## amorphous-phase InGaZnO$_4$, O atom (bonded to 1 In, 1 Ga and 1 Zn; 2.87 Å from the defect) at an O vacancy holding one H (charge -1; as H on metal; the missing O was bonded to 1 In, 1 Ga and 1 Zn; nearest metals Ga at 1.7 Å, Zn at 1.7 Å, In at 2.4 Å, Ga at 2.6 Å and In at 2.9 Å)
r²SCAN results
remark: not checked against measurements; a learned potential made the glass; it may ionize in a larger cell; metals trap two of the electrons, and in HSE06 such forms are almost never as stable as charge +1; without the cell's charged background, about 0.2 eV higher per unit of positive charge; with the core hole its sign may differ
initial-state O 1s core-level shift (CLS) from the mean O binding energy in the defect-free film: -0.08 eV
initial-state chemical shift of the O 1s XPS binding energy from the same atom's defect-free value: 0.06 eV

## a-InGaZnO (In:Ga:Zn = 2:1:3), O atom (bonded to 2 In and 2 Zn; 2.92 Å from the defect) at an O vacancy holding one H (charge -1; as H on metal; the missing O was bonded to 1 In and 3 Zn; nearest metals Zn at 2.0 Å, Zn at 2.2 Å, In at 2.2 Å, Zn at 2.4 Å and Zn at 3.2 Å)
r²SCAN results
remark: not checked against measurements; a learned potential made the glass; it may ionize in a larger cell; metals trap two of the electrons, and in HSE06 such forms are almost never as stable as charge +1; without the cell's charged background, about 0.2 eV higher per unit of positive charge; with the core hole its sign may differ
initial-state O 1s core-level shift (CLS) from the mean O binding energy in the defect-free film: -0.21 eV
initial-state chemical shift of the O 1s XPS binding energy from the same atom's defect-free value: 0.14 eV

## a-InGaZnO (In:Ga:Zn = 1:2:1), O atom (bonded to 1 In, 1 Ga and 2 Zn; to 1 In, 1 Ga and 1 Zn without the defect; 3.02 Å from the defect) at an O vacancy with one H 3.9 Å away (charge -1; as H on metal; the missing O was bonded to 1 In and 2 Ga; the metals nearest to the vacant site are In at 1.4 Å, Ga at 1.7 Å, Zn at 2.2 Å, Ga at 2.8 Å and Zn at 3.6 Å)
r²SCAN results
remark: not checked against measurements; a learned potential made the glass; metals trap two of the electrons, and in HSE06 such forms are almost never as stable as charge +1; without the cell's charged background, about 0.2 eV higher per unit of positive charge; with the core hole its sign may differ
initial-state O 1s core-level shift (CLS) from the mean O binding energy in the defect-free film: -0.15 eV
initial-state chemical shift of the O 1s XPS binding energy from the same atom's defect-free value: -0.20 eV

## amorphous Ga-Zn-O with Ga:Zn = 2:1, O atom (bonded to 3 Ga; 3.90 Å from the defect) at an O vacancy (charge +2; the missing O was bonded to 2 Ga and 1 Zn; nearest metals Zn at 2.6 Å, Zn at 3.0 Å, Ga at 3.1 Å, Ga at 3.2 Å and Ga at 3.6 Å)
r²SCAN results
remark: not checked against measurements; a learned potential made the glass; without the cell's charged background, about 0.2 eV higher per unit of positive charge; with the core hole its sign may differ
initial-state O 1s core-level shift (CLS) from the mean O binding energy in the defect-free film: 0.15 eV
initial-state chemical shift of the O 1s XPS binding energy from the same atom's defect-free value: 0.18 eV

## amorphous-phase Ga$_2$O$_3$, O atom (bonded to 3 Ga; 3.51 Å from the defect) at interstitial H (charge -1; as H on metal; nearest metals Ga at 1.7 Å, Ga at 1.8 Å, Ga at 2.6 Å, Ga at 2.9 Å and Ga at 3.2 Å)
r²SCAN results
remark: not checked against measurements; a learned potential made the glass; usually not the lowest form at this charge; without the cell's charged background, about 0.2 eV higher per unit of positive charge; with the core hole its sign may differ
initial-state O 1s core-level shift (CLS) from the mean O binding energy in the defect-free film: -0.59 eV
initial-state chemical shift of the O 1s XPS binding energy from the same atom's defect-free value: -0.64 eV

## amorphous In-Ga-O with In:Ga = 1:2, O atom (neighbours Ga at 1.89 Å (which has 5 O), Ga at 1.91 Å (5 O), In at 2.11 Å (5 O)), undefected host, quenched structure no. 5
r²SCAN results
remark: not checked against measurements; a learned potential made the glass
initial-state O 1s core-level shift (CLS) from the mean O binding energy in the defect-free film: -0.18 eV

## amorphous In-Zn-O with In:Zn = 1:2, O atom (bonded to 1 In and 3 Zn; 2.54 Å from the defect) at interstitial H (charge -1; as H on metal; nearest metals In at 1.9 Å, Zn at 2.0 Å, In at 2.2 Å, In at 3.2 Å and In at 3.2 Å)
r²SCAN results
remark: not checked against measurements; a learned potential made the glass; usually not the lowest form at this charge; without the cell's charged background, about 0.2 eV higher per unit of positive charge; with the core hole its sign may differ
initial-state O 1s core-level shift (CLS) from the mean O binding energy in the defect-free film: -0.17 eV
initial-state chemical shift of the O 1s XPS binding energy from the same atom's defect-free value: -0.19 eV

## amorphous Ga-Zn-O with Ga:Zn = 5:1, O atom (bonded to 3 Ga; 3.00 Å from the defect) at interstitial H (charge -1; as a hydroxyl; nearest metals Ga at 2.5 Å, Zn at 2.6 Å, Ga at 2.7 Å, Zn at 2.8 Å and Ga at 3.0 Å)
r²SCAN results
remark: not checked against measurements; a learned potential made the glass; metals trap two of the electrons; without the cell's charged background, about 0.2 eV higher per unit of positive charge; with the core hole its sign may differ
initial-state O 1s core-level shift (CLS) from the mean O binding energy in the defect-free film: 0.49 eV
initial-state chemical shift of the O 1s XPS binding energy from the same atom's defect-free value: 0.12 eV

## a-InGaZnO (In:Ga:Zn = 2:1:2), O atom (neighbours Ga at 1.91 Å (which has 4 O), In at 2.20 Å (5 O), In at 2.30 Å (6 O), In at 2.50 Å (6 O); 2.46 Å from the defect) at an O vacancy holding one H (charge +1; as H on metal; the missing O was bonded to 2 In and 1 Ga; nearest metals In at 2.0 Å, Ga at 2.0 Å, In at 2.1 Å, Ga at 3.2 Å and Zn at 3.6 Å)
r²SCAN results
remark: not checked against measurements; a learned potential made the glass; includes a lasting rearrangement of the glass; without the cell's charged background, about 0.2 eV higher per unit of positive charge; with the core hole its sign may differ
initial-state O 1s core-level shift (CLS) from the mean O binding energy in the defect-free film: 0.17 eV
initial-state chemical shift of the O 1s XPS binding energy from the same atom's defect-free value: 0.49 eV

## amorphous In-Ga-O with In:Ga = 1:5, O atom (neighbours Ga at 1.82 Å (which has 4 O), Ga at 1.96 Å (5 O), In at 2.04 Å (5 O)), undefected host, quenched structure no. 3
r²SCAN results
remark: not checked against measurements; a learned potential made the glass
initial-state O 1s core-level shift (CLS) from the mean O binding energy in the defect-free film: -0.38 eV

## amorphous In-Ga oxide (In:Ga = 1:1), O atom (bonded to 2 In and 1 Ga; 3.98 Å from the defect) at an O vacancy holding one H (charge -1; as H on metal; the missing O was bonded to 1 In and 2 Ga; nearest metals Ga at 1.6 Å, Ga at 1.6 Å, In at 2.3 Å, In at 3.4 Å and Ga at 3.6 Å)
r²SCAN results
remark: not checked against measurements; a learned potential made the glass; metals trap two of the electrons, and in HSE06 such forms are almost never as stable as charge +1; without the cell's charged background, about 0.2 eV higher per unit of positive charge; with the core hole its sign may differ
initial-state O 1s core-level shift (CLS) from the mean O binding energy in the defect-free film: -0.37 eV
initial-state chemical shift of the O 1s XPS binding energy from the same atom's defect-free value: -0.08 eV

## amorphous In-Ga-Zn oxide (In:Ga:Zn = 2:3:1), O atom (bonded to 2 In and 2 Ga; to 2 In and 1 Ga without the defect; 3.69 Å from the defect) at interstitial H (charge -1; as a hydroxyl; nearest metals Ga at 2.4 Å, Ga at 2.5 Å, In at 2.6 Å, Ga at 2.8 Å and In at 3.2 Å)
r²SCAN results
remark: not checked against measurements; a learned potential made the glass; the structure isn't a minimum in HSE06; metals trap two of the electrons, and in HSE06 such forms are almost never as stable as charge +1; without the cell's charged background, about 0.2 eV higher per unit of positive charge; with the core hole its sign may differ
initial-state O 1s core-level shift (CLS) from the mean O binding energy in the defect-free film: 0.42 eV
initial-state chemical shift of the O 1s XPS binding energy from the same atom's defect-free value: 0.83 eV

## a-InGaZnO (In:Ga:Zn = 5:1:3), O atom (bonded to 2 In and 1 Ga; 3.51 Å from the defect) at interstitial H (charge +1; as a hydroxyl; nearest metals In at 2.5 Å, Ga at 2.5 Å, Zn at 2.9 Å, In at 2.9 Å and In at 3.1 Å)
r²SCAN results
remark: not checked against measurements; a learned potential made the glass; includes a lasting rearrangement of the glass; without the cell's charged background, about 0.2 eV higher per unit of positive charge; with the core hole its sign may differ
initial-state O 1s core-level shift (CLS) from the mean O binding energy in the defect-free film: -0.30 eV
initial-state chemical shift of the O 1s XPS binding energy from the same atom's defect-free value: 0.14 eV

## amorphous Ga-Zn-O with Ga:Zn = 1:2, O atom (bonded to 1 Ga and 2 Zn; 3.51 Å from the defect) at an O vacancy holding two H (charge +2; as one H on metal and a hydroxyl; the missing O was bonded to 1 Ga and 3 Zn; nearest metals Zn at 1.7 Å, Zn at 2.0 Å, Zn at 2.9 Å, Ga at 3.0 Å and Zn at 3.1 Å)
r²SCAN results
remark: not checked against measurements; a learned potential made the glass; includes a lasting rearrangement of the glass; without the cell's charged background, about 0.2 eV higher per unit of positive charge; with the core hole its sign may differ
initial-state O 1s core-level shift (CLS) from the mean O binding energy in the defect-free film: -0.61 eV
initial-state chemical shift of the O 1s XPS binding energy from the same atom's defect-free value: 0.16 eV

## amorphous-phase In$_2$O$_3$, O atom (bonded to 4 In; 3.31 Å from the defect) at an O vacancy with one H 2.1 Å away (charge -1; as H on metal; the missing O was bonded to 3 In; the metals nearest to the vacant site are In at 1.6 Å, In at 1.8 Å, In at 2.1 Å, In at 3.6 Å and In at 3.8 Å)
r²SCAN results
remark: not checked against measurements; a learned potential made the glass; it may ionize in a larger cell; metals trap two of the electrons, and in HSE06 such forms are almost never as stable as charge +1; without the cell's charged background, about 0.2 eV higher per unit of positive charge; with the core hole its sign may differ
initial-state O 1s core-level shift (CLS) from the mean O binding energy in the defect-free film: -0.15 eV
initial-state chemical shift of the O 1s XPS binding energy from the same atom's defect-free value: -0.25 eV

## amorphous In-Ga oxide (In:Ga = 2:1), O atom (bonded to 3 In; 2.97 Å from the defect) at an O vacancy holding one H (charge -1; as H on metal; the missing O was bonded to 2 In and 1 Ga; nearest metals Ga at 1.5 Å, In at 2.0 Å, In at 2.6 Å, In at 3.2 Å and Ga at 3.2 Å)
r²SCAN results
remark: not checked against measurements; a learned potential made the glass; it may ionize in a larger cell; metals trap two of the electrons, and in HSE06 such forms are almost never as stable as charge +1; without the cell's charged background, about 0.2 eV higher per unit of positive charge; with the core hole its sign may differ
initial-state O 1s core-level shift (CLS) from the mean O binding energy in the defect-free film: -0.30 eV
initial-state chemical shift of the O 1s XPS binding energy from the same atom's defect-free value: 0.00 eV

## amorphous Ga-Zn-O with Ga:Zn = 1:5, O atom (bonded to 1 Ga and 3 Zn; 3.45 Å from the defect) at an O vacancy holding one H (charge -1; as H on metal; the missing O was bonded to 4 Zn; nearest metals Zn at 1.6 Å, Zn at 1.8 Å, Zn at 2.1 Å, Zn at 2.3 Å and Zn at 3.1 Å)
r²SCAN results
remark: not checked against measurements; a learned potential made the glass; it may ionize in a larger cell; metals trap two of the electrons, and in HSE06 such forms are almost never as stable as charge +1; without the cell's charged background, about 0.2 eV higher per unit of positive charge; with the core hole its sign may differ
initial-state O 1s core-level shift (CLS) from the mean O binding energy in the defect-free film: 0.24 eV
initial-state chemical shift of the O 1s XPS binding energy from the same atom's defect-free value: -0.40 eV

## amorphous In-Ga-Zn oxide (In:Ga:Zn = 1:1:2), interstitial H (charge -1; with two electrons trapped on metals)
r²SCAN results
remark: not checked against measurements; a learned potential made the glass; without the cell's charged background, about 0.2 eV higher per unit of positive charge; with the core hole its sign may differ; most sites may ionize in a larger cell; some sites aren't minima in HSE06; most sites include a lasting rearrangement of the glass; most sites are probably less stable than at charge +1
average over 33 defect sites of the mean initial-state O 1s core-level binding-energy shift of non-hydroxyl O atoms within 4 Å of the defect, relative to the same atoms without the defect: -0.05 eV
initial-state O 1s binding energy shift (averaged over non-hydroxyl O within 4 Å of the defect, relative to the same atoms in the defect-free structure, minimum of 33 sites): -0.27 eV
initial-state chemical shift of the O 1s binding energy (average for O up to 4 Å from the defect, OH groups excluded, relative to their own defect-free values, upper end of the range over 33 sites): 0.14 eV

## amorphous In-Zn-O with In:Zn = 1:3, O atom (bonded to 2 In and 2 Zn; 2.35 Å from the defect) at interstitial H (charge -1; as a hydroxyl; nearest metals Zn at 2.5 Å, In at 2.5 Å, Zn at 2.6 Å, In at 2.7 Å and Zn at 2.7 Å)
r²SCAN results
remark: not checked against measurements; a learned potential made the glass; it may ionize in a larger cell; metals trap two of the electrons, and in HSE06 such forms are almost never as stable as charge +1; without the cell's charged background, about 0.2 eV higher per unit of positive charge; with the core hole its sign may differ
initial-state O 1s core-level shift (CLS) from the mean O binding energy in the defect-free film: 0.09 eV
initial-state chemical shift of the O 1s XPS binding energy from the same atom's defect-free value: 0.33 eV

## a-InGaZnO (In:Ga:Zn = 4:1:1), O atom (bonded to 2 In and 1 Ga; 3.18 Å from the defect) at interstitial H (charge -1; as H on metal; nearest metals In at 1.8 Å, In at 3.1 Å, In at 3.4 Å, In at 3.5 Å and In at 3.5 Å)
r²SCAN results
remark: not checked against measurements; a learned potential made the glass; usually not the lowest form at this charge; without the cell's charged background, about 0.2 eV higher per unit of positive charge; with the core hole its sign may differ
initial-state O 1s core-level shift (CLS) from the mean O binding energy in the defect-free film: -0.21 eV
initial-state chemical shift of the O 1s XPS binding energy from the same atom's defect-free value: -0.18 eV

## amorphous In-Zn oxide (In:Zn = 1:5), O atom (bonded to 1 In and 3 Zn; 3.10 Å from the defect) at an O vacancy (charge +2; the missing O was bonded to 4 Zn; nearest metals Zn at 1.9 Å, Zn at 1.9 Å, Zn at 2.1 Å, Zn at 2.3 Å and Zn at 3.4 Å)
r²SCAN results
remark: not checked against measurements; a learned potential made the glass; includes a lasting rearrangement of the glass; without the cell's charged background, about 0.2 eV higher per unit of positive charge; with the core hole its sign may differ
initial-state O 1s core-level shift (CLS) from the mean O binding energy in the defect-free film: 0.32 eV
initial-state chemical shift of the O 1s XPS binding energy from the same atom's defect-free value: 0.26 eV

## amorphous In-Zn oxide (In:Zn = 2:1), O atom (bonded to 2 In and 2 Zn; 3.60 Å from the defect) at an O vacancy holding one H (charge +1; as H on metal; the missing O was bonded to 3 In and 1 Zn; nearest metals In at 2.3 Å, In at 2.4 Å, In at 2.4 Å, Zn at 2.7 Å and In at 2.9 Å)
r²SCAN results
remark: not checked against measurements; a learned potential made the glass; the structure isn't a minimum in HSE06; includes a lasting rearrangement of the glass; without the cell's charged background, about 0.2 eV higher per unit of positive charge; with the core hole its sign may differ
initial-state O 1s core-level shift (CLS) from the mean O binding energy in the defect-free film: 0.08 eV
initial-state chemical shift of the O 1s XPS binding energy from the same atom's defect-free value: -0.43 eV

## a-InGaZnO (In:Ga:Zn = 10:1:1), O atom (bonded to 3 In and 1 Zn; 2.58 Å from the defect) at an O vacancy (charge +2; the missing O was bonded to 4 In; nearest metals In at 2.1 Å, In at 2.2 Å, In at 2.5 Å, In at 2.6 Å and Zn at 3.4 Å)
r²SCAN results
remark: not checked against measurements; a learned potential made the glass; without the cell's charged background, about 0.2 eV higher per unit of positive charge; with the core hole its sign may differ
initial-state O 1s core-level shift (CLS) from the mean O binding energy in the defect-free film: 0.58 eV
initial-state chemical shift of the O 1s XPS binding energy from the same atom's defect-free value: 0.44 eV

## amorphous Ga-Zn oxide (Ga:Zn = 1:1), O atom (bonded to 1 Ga and 3 Zn; 3.88 Å from the defect) at interstitial H (charge -1; as H on metal; nearest metals Zn at 1.7 Å, Zn at 1.7 Å, Ga at 2.6 Å, Ga at 3.0 Å and Zn at 3.4 Å)
r²SCAN results
remark: not checked against measurements; a learned potential made the glass; the structure isn't a minimum in HSE06; usually not the lowest form at this charge; without the cell's charged background, about 0.2 eV higher per unit of positive charge; with the core hole its sign may differ
initial-state O 1s core-level shift (CLS) from the mean O binding energy in the defect-free film: 0.13 eV
initial-state chemical shift of the O 1s XPS binding energy from the same atom's defect-free value: -0.12 eV

## a-InGaZnO (In:Ga:Zn = 3:2:1), O atom (bonded to 2 In, 1 Ga and 1 Zn; 3.47 Å from the defect) at an O vacancy holding one H (charge -1; as H on metal; the missing O was bonded to 2 In, 1 Ga and 1 Zn; nearest metals Ga at 1.9 Å, Zn at 2.1 Å, In at 2.2 Å, In at 2.4 Å and In at 3.6 Å)
r²SCAN results
remark: not checked against measurements; a learned potential made the glass; it may ionize in a larger cell; metals trap two of the electrons, and in HSE06 such forms are almost never as stable as charge +1; without the cell's charged background, about 0.2 eV higher per unit of positive charge; with the core hole its sign may differ
initial-state O 1s core-level shift (CLS) from the mean O binding energy in the defect-free film: -0.20 eV
initial-state chemical shift of the O 1s XPS binding energy from the same atom's defect-free value: -0.12 eV

## amorphous In-Ga-Zn oxide (In:Ga:Zn = 1:4:1), O atom (bonded to 3 Ga and 1 Zn; 2.95 Å from the defect) at an O vacancy (charge 0; the missing O was bonded to 2 Ga; nearest metals Ga at 1.7 Å, Ga at 1.7 Å, Zn at 2.7 Å, Ga at 2.9 Å and Zn at 3.1 Å)
r²SCAN results
remark: not checked against measurements; a learned potential made the glass; with the core hole its sign may differ
initial-state O 1s core-level shift (CLS) from the mean O binding energy in the defect-free film: -0.54 eV
initial-state chemical shift of the O 1s XPS binding energy from the same atom's defect-free value: 0.09 eV

## a-InGaZnO (In:Ga:Zn = 2:1:1), O atom (bonded to 2 In and 1 Ga; 3.18 Å from the defect) at an O vacancy with one H 3.7 Å away (charge -1; as H on metal; the missing O was bonded to 1 In, 1 Ga and 1 Zn; the metals nearest to the vacant site are In at 2.2 Å, In at 2.6 Å, Ga at 3.3 Å, Zn at 3.6 Å and Ga at 3.8 Å)
r²SCAN results
remark: not checked against measurements; a learned potential made the glass; it may ionize in a larger cell; metals trap two of the electrons, and in HSE06 such forms are almost never as stable as charge +1; includes a lasting rearrangement of the glass; without the cell's charged background, about 0.2 eV higher per unit of positive charge; with the core hole its sign may differ
initial-state O 1s core-level shift (CLS) from the mean O binding energy in the defect-free film: -0.34 eV
initial-state chemical shift of the O 1s XPS binding energy from the same atom's defect-free value: -0.10 eV

## amorphous In-Zn-O with In:Zn = 5:1, O atom (bonded to 4 In; to 3 In without the defect; 3.33 Å from the defect) at an O vacancy (charge 0; the missing O was bonded to 2 In and 1 Zn; nearest metals Zn at 1.7 Å, In at 2.1 Å, In at 2.5 Å, Zn at 2.7 Å and In at 3.0 Å)
r²SCAN results
remark: not checked against measurements; a learned potential made the glass; it may ionize in a larger cell; with the core hole its sign may differ
initial-state O 1s core-level shift (CLS) from the mean O binding energy in the defect-free film: -0.13 eV
initial-state chemical shift of the O 1s XPS binding energy from the same atom's defect-free value: 0.38 eV

## a-InGaZnO (In:Ga:Zn = 1:3:6), O atom (bonded to 2 Ga and 1 Zn; 3.84 Å from the defect) at interstitial H (charge -1; as H on metal; nearest metals Zn at 1.6 Å, Zn at 1.7 Å, Zn at 2.9 Å, Zn at 3.1 Å and Zn at 3.2 Å)
r²SCAN results
remark: not checked against measurements; a learned potential made the glass; usually not the lowest form at this charge; includes a lasting rearrangement of the glass; without the cell's charged background, about 0.2 eV higher per unit of positive charge; with the core hole its sign may differ
initial-state O 1s core-level shift (CLS) from the mean O binding energy in the defect-free film: 0.28 eV
initial-state chemical shift of the O 1s XPS binding energy from the same atom's defect-free value: 0.05 eV

## a-InGaZnO (In:Ga:Zn = 3:1:1), O atom (bonded to 3 In and 1 Zn; 2.89 Å from the defect) at an O vacancy holding two H (charge +2; as one H on metal and a hydroxyl; the missing O was bonded to 2 In and 1 Ga; nearest metals Ga at 1.7 Å, In at 2.3 Å, In at 2.9 Å, In at 3.3 Å and Zn at 3.4 Å)
r²SCAN results
remark: not checked against measurements; a learned potential made the glass; includes a lasting rearrangement of the glass; without the cell's charged background, about 0.2 eV higher per unit of positive charge; with the core hole its sign may differ
initial-state O 1s core-level shift (CLS) from the mean O binding energy in the defect-free film: 0.50 eV
initial-state chemical shift of the O 1s XPS binding energy from the same atom's defect-free value: 0.55 eV

## a-InGaZnO (In:Ga:Zn = 5:1:6), O atom (bonded to 2 In and 2 Zn; 3.31 Å from the defect) at an O vacancy holding two H (charge +2; as one H on metal and a hydroxyl; the missing O was bonded to 2 In and 1 Ga; nearest metals Ga at 1.8 Å, In at 2.3 Å, In at 2.4 Å, Zn at 3.4 Å and Zn at 3.7 Å)
r²SCAN results
remark: not checked against measurements; a learned potential made the glass; without the cell's charged background, about 0.2 eV higher per unit of positive charge; with the core hole its sign may differ
initial-state O 1s core-level shift (CLS) from the mean O binding energy in the defect-free film: 0.21 eV
initial-state chemical shift of the O 1s XPS binding energy from the same atom's defect-free value: -0.02 eV